DFT results

r2SCAN+rVV10 predicts that the reaction OH* + BuCCH → C6H9* + H2O (BuCCH = 1-hexyne) on methylated amorphous SiO2 (a model of SiOCH), with 2.8 Si-CH3 and 1.4 OH per nm² (1.45 nm² cell) (remark: one patch of a glass that a learned potential made; the slab may have a lower form) has a Bader charge of the reacting Si atom at the transition state of 3.32 e, a Bader charge of the reacting O atom at the transition state of -1.32 e, a Bader charge of the reacting C atom at the transition state of -0.23 e and a Bader charge of the reacting H atom at the transition state of 0.44 e.